The (100) surface plane of HfZrS₄ (space group I4̄m2) (10.1 Å slab) was studied in PBEsol, where its ionization potential equals 6.11 eV.

Within PBEsol, the (112̄0) surface plane of Pb₂SSe (space group R3̄m) (8.5 Å slab) is found to have an ionization potential of 4.66 eV.

Zr₃SnSi₄S₂O₁₄ (space group Pm) was studied in r2SCAN, where its density equals 4.380 g/cm³, its mean distance to the nearest neighbour equals 1.742 Å, its lattice constant a equals 6.083 Å, its lattice constant b equals 6.636 Å, its lattice constant c equals 7.466 Å and its β of the conventional cell equals 94.16 °.

Zn₃CdSn₂O₈ (space group Pm) was studied in PBEsol, where its hole mass (harmonic mean over directions) equals 1.289 m_e, its shear modulus (Hill average) equals 42.78 GPa, its Young's modulus (Hill average) equals 116.8 GPa and its highest zone-centre vibration of the computed cell equals 692.3 cm⁻¹.